Computed values

near-interfacial V_O in an amorphous Al₂O₃/SiO₂ bilayer, both layers amorphous, 2.6 Å deep in the a-Al₂O₃ layer measured from interface 1, bonded to 3 Al
functional: DFT-HSE06
remark: one site in one model; one charge is only metastable; the glass itself may hold the carrier; this method missed its lab check; includes rebonding
ε_vert(-1→0) − E_VBM(a-Al₂O₃): 3.61 eV
lattice relaxation energy following the vertical -1 → 0 transition: 2.37 eV
mass-weighted displacement ΔQ between charge states 0 and -1: 8.4 amu^½ Å